HfMo₄Se₁₀ (P3̄m1) (fixed HfSn₄Se₁₀ cell) was studied in rVV10 (remark: doubtful: two programs disagree under rVV10), where its magnetization M equals 0.5 μ_B/atom. rhombohedral BiFeO₃ (R3c) (-1.5% [0001] uniaxial strain) was studied in TM, where its magnetization M equals 0.0 μ_B/atom. Experiment gives BiFeO3 (perovskite) a saturation moment per atom of 0.01 μB (in a saturating field, 5 K, weak ferromagnetism of canted antiferromagnet, epitaxial film, SQUID magnetometry). Within PBEsol+SOC, Fe₆ZnSi (P4/mmm) (fixed Fe₆SnSi cell) is found to have a magnetization M of 1.5 μ_B/atom. Within DFT-PBEsol, HgRhF₆ (R3̄) is found to have a magnetization M of 0.1 μ_B/atom. Ni5Pb (R32) (on the lattice of Pd5Pb) was studied in DFT-PBEsol, where its magnetization M equals 0.3 μ_B/atom. Within DFT (r2SCAN), CdMnSn (P4/nmm) (remark: not the ground state) is found to have a magnetization M of 0.0 μ_B/atom. Within r2SCAN+rVV10, Au₂MnGeS₄ (I4̄) is found to have a magnetization M of 0.0 μ_B/atom. Within PBEsol+SOC, HfCo₅ (Cmmm) is found to have a magnetization M of 0.9 μ_B/atom.